DFT (LDA) predicts that CoSn17Se35F (space group Cm) has a total magnetic moment per atom of 0.0 μB/atom.
DFT-PBE predicts that MgCu2-type SrAl₂ has a volume per atom of 24 Å3/atom.
VASP (HSE06) and PyCCE predicts that NV⁻ (cap: Ge+Ge) in 3C-SiC (¹³C: 2.54%, ²⁹Si: 0.5%) at strain ε = (0, +0.6, 0)% has an average number of nuclear-spin memories per center of 0.375, a FID time T2* of 3.01 µs and a T_2^Hahn of 1.54 ms.
DFT-PBE predicts that tetragonal Ni₂Si (space group I4/mmm) has a total magnetic moment per atom of 0.0 μB/atom.
r2SCAN+rVV10 gives hexagonal CsPt₂Pb (space group P6₃/mmc) a volume per atom of 31 Å3/atom.
evGW0 gives α-quartz SiO₂ a calculated E_gap of 10.2 eV. Experimentally, it has a band gap of 9.0 eV (quartz, approximate).
VASP (PBEsol with hybrid band edges) predicts that 4H-SiC grown at T = 2100 °C with anion share 1 and doped with Al to 10^18.82 cm^-3 (remark: in holes, at the solubility limit) has a log10 doping limit (cm⁻³) of 17.86.
DFT-r2SCAN gives hexagonal CaYSi₄N₇ (space group P6₃) an E_f of -1.4 eV atom⁻¹.
DFT-r2SCAN predicts that Si2O(BO3)2 (space group P-3) has a calculated min. direct gap of 6.62 eV.
HSE06+D3 gives orthorhombic ScHfO₂Br₂ (space group Pmm2) a calculated min. direct gap of 1.18 eV, a D_calc of 5.86 g/cm^3 and a decomposition energy ΔE_d (compound minus competing phases) of 175 meV/atom.
r2SCAN+U gives a neutral O vacancy in SrMnO3 (space group Pm-3m) a vacancy-induced change in total magnetic moment of 0.00 Bohr magnetons.
DFT-PBE predicts that Cl–Si–Si–Br dimers has a strain and crowding energy E_strain+crowding of 0.10 eV per dimer and an ionization energy E_I of 5.55 eV.